non-crystalline InGaZnO4, O atom (neighbours Ga at 1.84 Å (which has 4 O), Ga at 1.84 Å (4 O), Zn at 2.03 Å (4 O); 3.77 Å from the defect) at an O vacancy (charge 0; the missing O was bonded to 1 In and 2 Ga; nearest metals Ga at 1.9 Å, In at 2.2 Å, Ga at 3.0 Å, In at 3.0 Å and Zn at 3.5 Å), 1 eV broadening, energy scale calibrated to ZnO's measured peak by LAK with a full core hole on r2SCAN geometries (remark: such values missed their lab check; a learned potential made the glass; includes a lasting rearrangement of the glass) => O K-edge onset energy (σ = 0.25 Mb) 532.68 eV, E_centroid (O K-edge XAS, 528–548 eV) 538.65 eV, energy of the 1st of 4 peaks in the oxygen K-edge X-ray absorption spectrum 535.0 eV, energy of the 2nd of 4 maxima in the oxygen K-edge X-ray absorption spectrum 537.1 eV, photon energy at the 3rd of 4 O K-edge absorption maxima 540.9 eV, O K-edge XANES peak energy (peak 4 of 4) 544.9 eV
amorphous In-Ga-Zn oxide (In:Ga:Zn = 1:3:2), O atom (neighbours Ga at 1.90 Å (which has 3 O), Ga at 1.91 Å (4 O), Zn at 2.17 Å (5 O), In at 2.19 Å (5 O); 2.96 Å from the defect) at an O vacancy (charge 0; the missing O was bonded to 1 In and 2 Ga; nearest metals Ga at 1.5 Å, Ga at 1.6 Å, In at 2.7 Å, Zn at 3.3 Å and In at 3.5 Å), 1 eV broadening, energy scale calibrated to ZnO's measured peak by r2SCAN with half a core hole (remark: such values missed their lab check; a learned potential made the glass) => O K-edge onset energy (σ = 0.25 Mb) 532.34 eV, E_centroid (O K-edge XAS, 528–548 eV) 539.11 eV, energy of the 1st of 3 peaks in the oxygen K-edge X-ray absorption spectrum 535.5 eV, energy of the 2nd of 3 maxima in the oxygen K-edge X-ray absorption spectrum 537.6 eV, photon energy at the 3rd of 3 O K-edge absorption maxima 545.1 eV